Simulation summary

Within r²SCAN+rVV10, the reaction O-H* + Ru(EtCp)2 → O-Ru(EtCp)* + EtCpH (Ru(EtCp)2 = bis(ethylcyclopentadienyl)ruthenium) at a full inhibitor layer of 2,2,6,6-tetramethyl-3,5-heptanedione (enol) (bound by Hthd + OH* → C11H19O2* + H2O; 1.4 per nm²) on amorphous SiO$_{2}$ surface bearing 4.1 OH groups per nm² (lateral cell area: 1.45 nm²) (remark: not checked against measurements; one patch of a glass that a learned potential made; the reference layer relaxed to a lower form; the slab has a lower form) is found to have a transition-state energy (relative to the separated reactants) of 2.33 eV, an activation barrier (from the adsorbed state) of 3.19 eV, a reaction energy (from the separated reactants to the adsorbed products) of 1.62 eV and a reaction energy (from the separated reactants to the separated products) of 3.04 eV.
Within DFT (r2SCAN), Sn$_{Hf}$–Sn$_{Hf}$ in monoclinic hafnium oxide (charge state 0) is found to have a Bader charge of O (one atom 1.2 Å from the defect's centre) of -1.29 e, a Bader charge of O (one atom 1.5 Å from the defect's centre) of -1.33 e, a Bader charge of O (one atom 2.5 Å from the defect's centre) of -1.29 e, a Bader charge of O (one atom 2.6 Å from the defect's centre) of -1.33 e, a Bader charge of O (mean over 2 atoms 2.8 Å from the defect's centre) of -1.34 e and a Bader charge of O (mean over 2 atoms 3.1 Å from the defect's centre) of -1.29 e.
Re$_{Ga}$ in IGZO (space group P2/m) (no cation disorder, net spin moment per supercell 2 μB in charge state +2 and 3 μB in charge state +1) was studied in HISS + one-dimensional multiphonon theory with HSE06 coupling (remark: from an extrapolated curve; other routes probably dominate; such values missed their lab check badly, and real capture can be far faster), where its direct multiphonon capture cross-section at 300 K (electron capture at charge +2) equals 3.4e-14 cm².
Within r²SCAN ΔSCF on r²SCAN+rVV10 geometries, an F atom (bonded to C) of intact adsorbed CF3COOH on clean TiN(100) (coverage = 0.86/nm2) (remark: not checked against measurements; at best metastable, as a reacted form is lower) is found to have an initial-state part of the F 1s shift (relative to F bonded to C in gaseous CF3COOH, after adding the adsorbate-free surface's work function) of -0.36 eV.
Within RPBE-D3//r²SCAN+rVV10, atomic F adsorbed on bare zinc-blende ZnS(110) (adsorbate loading of 0.82 per nm²) (remark: the same calculation in r2SCAN+rVV10 missed its lab check; a bond of the surface opens) is found to have an adsorption energy (negative if bound) of -2.57 eV and an adsorption energy (against half a free F2 molecule) of -1.59 eV.
Within HSE06 + Boltzmann transport with a constant relaxation time, Sc$_{3}$Ni$_{4}$Si$_{4}$ (space group Immm) (r²SCAN geometry, a < b < c setting) (remark: the same calculation in r2SCAN missed its lab check on Hall coefficients for a constant mean free path; a component's sign depends on the scattering that is assumed) is found to have an ordinary weak-field Hall coefficient at 295 K (negative if electron-like) (field along a) of 7.04 ×10⁻¹⁰ m³/C, an ordinary weak-field Hall coefficient at 295 K (negative if electron-like) (field along b) of 2.96 ×10⁻¹⁰ m³/C, an ordinary weak-field Hall coefficient at 295 K (negative if electron-like) (field along c) of 3.63 ×10⁻¹⁰ m³/C and an ordinary weak-field Hall coefficient at 295 K (negative if electron-like) (averaged over directions) of 4.54 ×10⁻¹⁰ m³/C.
AlH(CH2CHCH2) adsorbed on Al/Co-terminated CoAl(110) was studied in rev-vdW-DF2, where its shortest bond from adsorbate Al to surface Co equals 2.27 Å, its shortest bond from adsorbate Al to surface Al equals 2.69 Å, its shortest bond from adsorbate C to surface Co equals 2.12 Å, its shortest bond from adsorbate C to surface Al equals 2.27 Å, its shortest bond from adsorbate H to surface Co equals 1.55 Å and its longest C-H bond length within the adsorbate equals 1.18 Å.
Within r²SCAN-D4//ωB97X-D3(BJ), the gas-phase ligand exchange WH2Cp2 + Al(CH3)3 → WH(CH3)Cp2 + AlH(CH3)2 (remark: not checked against measurements) is found to have an activation enthalpy at 298 K (from separated reactants, singlet path) of 141.5 kJ/mol.
An O atom (bonded to 1 In, 1 Ga and 1 Zn; 2.87 Å from the defect) at an O vacancy holding one H (charge +1; as H on metal; the missing O was bonded to 1 In and 3 Zn; nearest metals Zn at 2.0 Å, In at 2.1 Å, Zn at 2.4 Å, Zn at 2.5 Å and Zn at 3.4 Å) in amorphous In-Ga-Zn oxide (In:Ga:Zn = 3:1:2) was studied in DFT (r2SCAN) (remark: such values missed their lab check; a learned potential made the glass), where its quadrupole coupling C_Q of ¹⁷O equals 5.35 MHz and its field-gradient asymmetry η equals 0.40.
the ALD surface step TiBr$_{2}$* + H* → TiBr* + HBr* on the Al-terminated γ-TiAl(110) slab was studied in r²SCAN+rVV10//rev-vdW-DF2 (remark: this method puts whole depositions too far uphill; the energy of spin polarization is rev-vdW-DF2's; the slab's lower magnetic state isn't used), where its reaction energy (each species adsorbed separately) equals 2.68 eV.
An H on metal at an O vacancy holding two H (charge 0) in amorphous In-Zn oxide (In:Zn = 1:1) was studied in HSE06 on r²SCAN geometries (remark: such values missed their lab check, which had only other elements; a learned potential made the glass; some sites include a lasting rearrangement of the glass), where its size of the quadrupole coupling C_Q of ²H (mean over 8 sites) equals 0.061 MHz, its size of the quadrupole coupling C_Q of ²H (lowest of 8 sites) equals 0.041 MHz, its size of the quadrupole coupling C_Q of ²H (highest of 8 sites) equals 0.094 MHz and its scatter (1σ) of the size of the quadrupole coupling C_Q of ²H (over 8 sites) equals 0.016 MHz.
The reaction NH3(g) → N(surface) + 3/2 H2(g) on initially bare Cu(110), after adsorbing 16.7 N per nm² (0.72 nm² cell) was studied in r²SCAN+rVV10 (remark: this method missed its lab check; a rebuilt layer, which a real surface needn't reach; the slab may be too thin), where its mean reaction energy (from zero up to this coverage) equals 1.74 eV.
Within transition-state theory on r²SCAN+rVV10, the reaction [C2H3O2]* + HfCl4 → Cl* + [C2H3O2]HfCl3* at a full inhibitor layer of acetic acid (bound by AcOH + OH* → C2H3O2* + H2O; 3.8 per nm²) on non-crystalline RuO$_{2}$ skin on Ru(0001) carrying 3.8 OH groups per nm² (native oxide of ruthenium, modelled) (surface cell area 1.57 nm², p = 10 Pa) (remark: not checked against measurements; from a constrained structure, not a true saddle; one patch of a glass that a learned potential made; other bonds change too; the product can fall back, so it assumes a further step that takes 1 s; with estimated vibrations) is found to have a log10 of the net rate per site in s⁻¹, ignoring competing reactions (150 °C) of -20.3, a log10 of the net rate per site in s⁻¹, ignoring competing reactions (250 °C) of -16.4 and a log10 of the net rate per site in s⁻¹, ignoring competing reactions (350 °C) of -13.8.
Within r²SCAN+rVV10//rev-vdW-DF2, CN on tetragonal WSi$_{2}$(112) with Si termination (remark: the same calculation in rev-vdW-DF2 missed its lab check) is found to have a formation energy (against CH4(g), NH3(g) and H2(g)) of 2.54 eV.
Ti(OiPr)4 adsorbed on bare InP(110) (adsorbed as the whole molecule, 0.51 per square nanometre) was studied in r²SCAN+rVV10, where its net Bader charge on the adsorbate equals -0.06 e and its vacuum level shift on adsorption equals -0.93 eV.
SrAu$_{2}$In$_{2}$ (space group Pnma) (r2SCAN-relaxed structure, b < a < c) was studied in HSE06 + Boltzmann transport with a constant mean free path (remark: the same calculation in r2SCAN missed its lab check), where its ordinary weak-field Hall coefficient at 295 K (negative if electron-like) (field along a) equals 0.282 ×10⁻¹⁰ m³/C, its ordinary weak-field Hall coefficient at 295 K (negative if electron-like) (field along b) equals -1.72 ×10⁻¹⁰ m³/C, its ordinary weak-field Hall coefficient at 295 K (negative if electron-like) (field along c) equals 1.26 ×10⁻¹⁰ m³/C and its ordinary weak-field Hall coefficient at 295 K (negative if electron-like) (averaged over directions) equals -0.061 ×10⁻¹⁰ m³/C.
Within hybrid DFT (HSE06), polar orthorhombic (Pca21) ZrO2 with Ce on 12.5% of the cation sites, with the dopants filling adjacent cation planes in turn, normal to the polar phase's b axis (stress-free, Zr28Ce4O64 cell) (remark: not checked against measurements) is found to have a mean optical permittivity of 4.80.
The reaction O-H* + SiMe2(NMe2)2 → O-SiMe2(NMe2)* + HNMe2 (SiMe2(NMe2)2 = bis(dimethylamino)dimethylsilane) on hydroxylated monoclinic ZrO2(-111), with 4.5 bridging OH per nm² (1.33 nm² cell) was studied in r²SCAN+rVV10, where its length of the new Si-O bond in the product equals 1.63 Å.
an isolated system of one neutral hydrogen atom and one neutral xenon atom (zero of energy at infinitely separated atoms, lowest electronic state obtained) was studied in scalar-relativistic r²SCAN (remark: not checked against measurements), where its interaction energy (2 Å apart) equals 0.474 eV, its interaction energy (2.2 Å apart) equals 0.225 eV, its interaction energy (2.4 Å apart) equals 0.099 eV, its interaction energy (2.6 Å apart) equals 0.037 eV and its interaction energy (2.8 Å apart) equals 0.007 eV.
an isolated system of one neutral arsenic atom and one neutral xenon atom (Xe → As (at rest), vs. E$_{lab}$, classical scattering on the repulsive part of V(r), lowest state found) was studied in scalar-relativistic r²SCAN (remark: not checked against measurements), where its nuclear stopping cross section (at 275 eV) equals 667 eV Å², its nuclear stopping cross section (at 826 eV) equals 1220 eV Å², its nuclear stopping cross section (at 2752 eV) equals 2230 eV Å² and its nuclear stopping cross section (at 8257 eV) equals 3480 eV Å².
the gas-phase dissociation AlCl(NEtMe)⁺ (rearranged) → AlCl⁺ + NEtMe was studied in ωB97M-V//ωB97X-D3(BJ) (remark: not checked against measurements), where its dissociation energy at 0 K equals 4.49 eV.
Within optB88-vdW//rev-vdW-DF2, SiF2I2(ads) → SiFI2(ads) + F(ads) on hexagonal MoSi2(10-11) (Si termination) (remark: the same calculation in rev-vdW-DF2 missed its lab check) is found to have an activation barrier from the adsorbed reactant of 0.85 eV and an energy of the transition state relative to the gas-phase reactant of 0.19 eV.
Within DFT (r2SCAN), Ta$_{Si}$ in zinc-blende SiGe (space group F$\bar{4}$3m) (atomically ordered alloy, net magnetization 0 μB/cell (q = +1), 1 μB/cell (q = 0), metastable structure at q = +1) (remark: one charge would lose its carrier to a band; such values missed their lab check) is found to have an emission width at 0 K (electron capture at charge +1) of 0.06 eV.
An O atom (bonded to 2 Ga and 2 Zn; 3.54 Å from the defect) at an O vacancy holding one H (charge +1; as H on metal; the missing O was bonded to 3 Ga; nearest metals Ga at 1.7 Å, Ga at 1.9 Å, Ga at 2.0 Å, Zn at 3.5 Å and Zn at 3.5 Å) in amorphous In-Ga-Zn-O (In:Ga:Zn = 1:3:2) was studied in DFT (r2SCAN) (remark: not checked against measurements; a learned potential made the glass; without the cell's charged background, about 0.2 eV higher per unit of positive charge; with the core hole its sign may differ), where its initial-state O 1s binding-energy shift (relative to its element's mean in the defect-free film) equals -0.35 eV and its initial-state O 1s binding-energy shift (relative to the same atom without the defect) equals -0.03 eV.
Rh on Si's site in diamond cubic Si (space group Fd-3m) (charge +1, no free-carrier scattering, 1e20 defects/cm³) was studied in r²SCAN + T-matrix and Boltzmann transport (remark: this method missed its lab check on dopants that give free carriers), where its mean phonon-defect scattering rate (1 THz) equals 0.28 ns⁻¹, its mean phonon-defect scattering rate (1.5 THz) equals 2.0 ns⁻¹, its mean phonon-defect scattering rate (2 THz) equals 13 ns⁻¹, its mean phonon-defect scattering rate (3 THz) equals 220 ns⁻¹, its mean phonon-defect scattering rate (4 THz) equals 82 ns⁻¹ and its mean phonon-defect scattering rate (6 THz) equals 94 ns⁻¹.
the dissociation of adsorbed Pt(CH$_{3}$) into adsorbed Pt and CH$_{3}$ on the Si-terminated (011) surface of PtSi (lattice parameters b < a < c) was studied in rev-vdW-DF2 (remark: this method missed its lab check; the barrier may be too low, as DFT didn't follow the whole path; an earlier saddle may be higher), where its activation barrier from the adsorbed reactant equals 0.36 eV.
A surface Rh atom (bonded to 9 Rh, and to I of the adsorbate; level with the adsorbate-free surface's top heavy atom; one of 9 alike) beside reacted SiI4 (split into ISi (on Rh) and 3 × I (on Rh)) on clean Rh(111) (coverage = 1.01/nm2) was studied in r²SCAN ΔSCF on r²SCAN+rVV10 geometries (remark: its lab check passed, but had no case like this; other products may be lower), where its core-level Rh 3d5/2 binding energy (from the Fermi level, calibrated to one measured line) equals 306.89 eV, its core-level Rh 3d5/2 binding-energy shift (relative to the substrate's own line) equals -0.33 eV, its initial-state part of the Rh 3d5/2 shift (relative to the substrate's own line) equals -0.40 eV and its final-state (screening) part of the Rh 3d5/2 shift (relative to the substrate's own line) equals 0.07 eV.
Within DFT (r2SCAN), a Zn atom (bonded to 4 O; 3.40 Å from the defect) at an O vacancy (charge 0; the missing O was bonded to 3 In and 1 Zn; nearest metals Zn at 1.8 Å, In at 2.1 Å, In at 2.6 Å, In at 2.7 Å and Ga at 3.1 Å) in amorphous In-Ga-Zn-O (In:Ga:Zn = 4:2:3) (remark: not checked against measurements; a learned potential made the glass; with the core hole its sign may differ) is found to have an initial-state Zn 1s binding-energy shift (relative to its element's mean in the defect-free film) of 0.07 eV and an initial-state Zn 1s binding-energy shift (relative to the same atom without the defect) of 0.06 eV.
Within transition-state theory on rev-vdW-DF2//r²SCAN+rVV10, the etch step (*N)2(*NH)SiF + H2O(g) → (*N)(*NH)SiF(OH) + *NH (H2O breaking the Si-N back bond (to *N)) on β-Si3N4(0001) with 6.0 NH2 and 6.0 NH per nm² (1.50 nm² cell) (remark: r2SCAN+rVV10 missed its lab check on barriers; a lower path may exist) is found to have a log10 of the rate of crossing the barrier in s⁻¹ (from the gas at 1 Torr, per free site, 25 °C) of -32.6, a log10 of the rate of crossing the barrier in s⁻¹ (from the gas at 1 Torr, per free site, 250 °C) of -17.9, a log10 of the rate of crossing the barrier in s⁻¹ (from the gas at 1 Torr, per free site, 600 °C) of -10.0, a log10 of the rate constant of crossing the barrier in s⁻¹ (from the adsorbed state, 25 °C) of -28.8, a log10 of the rate constant of crossing the barrier in s⁻¹ (from the adsorbed state, 250 °C) of -11.7 and a log10 of the rate constant of crossing the barrier in s⁻¹ (from the adsorbed state, 600 °C) of -2.6.
Within HSE06 on r²SCAN+rVV10 geometries, zinc blende GaN with Y on 25% of the cation sites (stress-free, one quasi-random Ga36Y12N48 cell) (remark: this method missed its lab check) is found to have a calculated band gap (counting any defect levels) of 3.0 eV.
Within DFT (r2SCAN), decohesion at a (111) layer of rhenium atoms substituting for aluminum in aluminum (space group Fm$\bar{3}$m) (1 Re per 4 primitive in-plane unit cells (planar density 3.63 × 10¹⁴ cm⁻²), electrically neutral cell, fracture plane between layers initially 2.30 Å apart) (remark: not checked against measurements) is found to have a change in the rigid work of separation per Re atom (from the pure crystal's) of 0.89 eV, a peak traction (in rigid separation) of 17.7 GPa and a relative change in the peak traction (from the pure crystal's) of 30.1 %.
Within rev-vdW-DF2, the reaction Ir(cod)(Cp)* → Ir(Cp)* + cod* on Ir(211) (cod: 1,5-cyclooctadiene) (remark: this method missed its lab check; a lower path, on which other bonds change too, may exist; only an estimate, as no saddle converged) is found to have an activation barrier from the adsorbed reactant of 3.97 eV and an energy of the transition state relative to the gas-phase reactant of 1.78 eV.